HSE06 predicts that Cl interstitial in amorphous InGaZnO4 (at a site where it rests at charge -1 as a chloride ion, with Cl bonded to Ga at 2.47 Å, In at 2.67 Å, Zn at 2.76 Å, In at 2.97 Å, Fermi level at the conduction band minimum, against ½Cl2) (remark: a learned potential made the glass; not checked against measurements; one site in one model) has a formation energy (charge -1) of -0.83 eV.
r²SCAN gives interstitial H near the interface of GeO2 on Ge(111) (1.5 Å into the amorphous GeO2 from interface 1, bonded to 1 O at charge +1, bonded to 1 O at charge -1, Fermi level at the VBM of Ge, against H2 molecules) (remark: one site in one model; not checked against measurements) a formation energy (charge +1) of 0.00 eV.
HSE06 predicts that near-interface Hf_Ga in an a-HfO2/a-InGaZnO4 stack (6.1 Å into the amorphous InGaZnO4 from interface 1, at a site bonded to 4 O, Fermi level at the VBM of amorphous InGaZnO4, against hcp Hf and α-Ga) (remark: one site in one model; a hybrid's energy for a metal is a doubtful reference; not checked against measurements) has a formation energy (charge +1) of -6.75 eV.
r2SCAN+rVV10//rev-vdW-DF2 predicts that atomic O adsorbed on Al/Co-terminated CoAl(110) precovered with 13.2 O per nm² (0.91 nm² cell) (remark: the same calculation in rev-vdW-DF2 missed its lab check on clean surfaces; the surface itself rearranges; the energy of spin polarization is rev-vdW-DF2's; the layer rearranges into a higher form than its reference, and a lower one may exist; an adsorbed state may be short-lived; may include a further rebuilding of the surface; the slab's lower magnetic state isn't used) has a formation energy (against H2O(g) and H2(g)) of -0.17 eV.
r²SCAN gives near-interface Nb_Hf in an a-HfO2/a-SiO2 stack (0.2 Å into the amorphous HfO2 from interface 2, at a site bonded to 7 O, Fermi level at the VBM of amorphous HfO2, against bcc Nb and hcp Hf) (remark: one site in one model; includes a wider rearrangement of the stack; not converged with the cell's size; not checked against measurements) a formation energy (charge -3) of 13.83 eV and a formation energy (charge -4) of 18.47 eV.
RPBE//rev-vdW-DF2 gives SiH3SiH2* on CsCl-structured RuSi(110), Ru/Si-terminated, precovered with 14.4 Si nm⁻² (surface cell area 0.97 nm²) (remark: the same calculation in rev-vdW-DF2 missed its lab check on clean surfaces; the surface itself rearranges) a formation energy (against SiH4(g) and H2(g)) of 0.07 eV.
r2SCAN+rVV10//rev-vdW-DF2 gives CH3NC(CH3)NC* on Co(0001) (remark: the same calculation in rev-vdW-DF2 missed its lab check) a formation energy (against CH4(g), NH3(g) and H2(g)) of 5.23 eV.
r²SCAN predicts that an O vacancy near the SiO2/Si0.75Ge0.25(110) interface, Si0.75Ge0.25 coherently strained to Si (in a-SiO2, 3.5 Å from interface 1, site bonded to 2 Si, EF at the Si0.75Ge0.25 VBM, referenced to molecular O2) (remark: one site in one model; not checked against measurements) has a formation energy (charge 0) of 5.84 eV.
optB88-vdW//rev-vdW-DF2 gives Al(N(CH3)3) adsorbed on Al-terminated NiAl(100) (remark: the same calculation in rev-vdW-DF2 missed its lab check) a formation energy (against Al(s), CH4(g), NH3(g) and H2(g)) of 0.76 eV.
HISS gives H_i point defect near the interface of a-La2O3 on a-SiO2 (depth of 4.2 Å in amorphous SiO2 from interface 1, 1 O neighbor(s) in charge state +1, 1 Si neighbor(s) in charge state -1, EF = E_VBM of a-La2O3, referenced to molecular H2) (remark: one site in one model; its depth differs with its charge; not checked against measurements) a formation energy (charge -1) of 4.78 eV.
HSE06 gives a near-interface V_Ga at the Al2O3/In0.5Ga0.5As(001) interface, As-terminated (8.4 Å into the In0.5Ga0.5As from interface 2, the lower As-terminated (001) face of In0.5Ga0.5As against Al2O3, at a site bonded to 4 As, Fermi level at the VBM of In0.5Ga0.5As, against α-Ga) (remark: one site in one model; the defect moves or rebonds away from this site; a hybrid's energy for a metal is a doubtful reference; not checked against measurements) a formation energy (charge 0) of 3.51 eV.
optB88-vdW//rev-vdW-DF2 gives Zr(CH3CH(CH2)CH3)I3 adsorbed on Al-terminated D023-ZrAl3(110) (remark: the same calculation in rev-vdW-DF2 missed its lab check) a formation energy (against Zr(s), CH4(g), HI(g) and H2(g)) of -4.17 eV.
optB88-vdW//rev-vdW-DF2 predicts that Cu(vtms) adsorbed on Al/Cu-terminated η2-CuAl(001) (axes b < c < a) (vtms: vinyltrimethylsilane, SiC5H12) (remark: the same calculation in rev-vdW-DF2 missed its lab check) has a formation energy (against Cu(s), CH4(g), SiH4(g) and H2(g)) of 2.02 eV.
r²SCAN gives the F_O defect in a-In-Zn-O (In/Zn = 5/1) (at an O site with original In–O bond lengths of 2.04, 2.06 and 2.08 Å, EF at the CBM, referenced to ½F2 and ½O2) (remark: a learned potential made the glass; not checked against measurements; one site in one model; it settled at another place or with other bonds) a formation energy (charge +1) of -2.18 eV.
DD-PBE0 gives O interstitial in amorphous In-Ga-O (In:Ga = 1:5) (at a site where it sits at charge 0 as a peroxide ion, one O bonded to Ga at 2.00 and 2.02 Å, the other O to Ga at 1.86 Å and In at 2.52 Å, EF at the CBM, referenced to ½O2) (remark: a learned potential made the glass; not checked against measurements, and a related check on crystals missed; a single hole may be bound too weakly; one site in one model; includes a lasting rearrangement of the glass) a formation energy (charge -1) of -0.24 eV.
r²SCAN gives O interstitial in 10:1:1 (In:Ga:Zn) amorphous In-Ga-Zn oxide (where, in charge state 0, a peroxide bond joins an O with 2.17 and 2.21 Å bonds to In and an O with 2.16 and 2.24 Å bonds to In, EF at the conduction band bottom, referenced to half the energy of O2) (remark: a learned potential made the glass; not checked against measurements, and a related check on crystals missed; one site in one model; includes a lasting rearrangement of the glass) a formation energy (charge 0) of 0.34 eV.